Ca5YWO5NF6 [P1] by derived from HSE06, and from the study of self-trapping (r²SCAN+rVV10, with the carrier's self-interaction removed), with any spin-orbit correction → calculated bandgap with any SOC correction, minus the depth of the hole polaron level 2.37 eV
monoclinic Hf3AlC2 [C2/m, monoclinic] by r2SCAN → average volume per atom 15 A^3/atom
Mg3Te2Se [Cmc21] by HSE06 → calculated minimum direct energy gap 3.37 eV, calculated Eg^SOC 3.14 eV
orthorhombic NiAsSe [Pmn2_1, orthorhombic], (1 1 0)-oriented surface, spin-restricted by r²SCAN+rVV10 → vacuum work function 5.0 eV
Ba6In2Al10O23(O2) [C2] by HSE06 → calculated bandgap 5.0 eV
orthorhombic AuGe [Pnma, orthorhombic] by a learned potential, on a structure that the potential relaxed and DFT didn't → MLIP-relaxed volume (no DFT relaxation) 18.92 A^3/atom, ΔEf with both energy and relaxation from an ML potential instead of DFT 0.136 eV/atom, ΔE_MLIP vs. competing phases (MLIP-relaxed, not DFT-relaxed) 136 meV atom⁻¹
cubic perovskite SrSiO3 by r2SCAN → energy separation to the next conduction band at the CBM 2.65 eV, smallest energy separation to the next band among states near the valence band maximum 0.00 eV, mh* along the lightest direction 1.58 m_e, maximum eigenvalue of the hole effective-mass tensor 1.58 m_e, magnitude of the exchange splitting of the valence band edge 0.00 eV, separation ΔE between the top valence band and the next lower band at the hole band edge 0.00 eV
tetragonal Mg3Pd6Ga2Sb [I4/mmm, tetragonal] by PBEsol → average volume per atom 16 A^3/atom
rhombohedral CuFe3O6 [R3, rhombohedral] by r²SCAN+U → maximum atomic magnetic moment μ_max 3.90 Bohr magnetons, saturation magnetization 0.35 T, lowest energy among non-FM spin configurations, referenced to FM -257 meV per magnetic atom
trigonal Li7O3F [P-3m1, trigonal] by r2SCAN → net magnetization 0.0 μB per atom
monoclinic Cd2TiSn2O8 [C2/m, monoclinic] by r2SCAN → average volume per atom 13 A^3/atom
monoclinic ordered Li2Cd0.5Zn0.5In2Se2S3 [P2_1/m, monoclinic] by r2SCAN → bulk modulus K 37 GPa
MgZrZn4 [F-43m] by r2SCAN → shear elastic modulus 32.4 GPa, elastic modulus 87.2 GPa
orthorhombic LiZnSnSbO6 [Pnn2, orthorhombic] by r²SCAN+rVV10 → electron DOS mass 0.32 m_e, hole density-of-states effective mass 12.71 m_e, minimum energy separation to the next conduction band for states near the CBM 2.59 eV, electron effective mass in the lightest direction 0.29 m_e, heaviest principal electron mass 0.39 m_e, splitting between the spin-up and spin-down conduction band minima 0.00 eV
tetragonal CsCaAs [P4/nmm, tetragonal] by r2SCAN → average volume per atom 37 A^3/atom
hexagonal Hf4Zr2Sn3N4 [P-6m2, hexagonal] by r2SCAN → formation enthalpy -1.2 eV/atom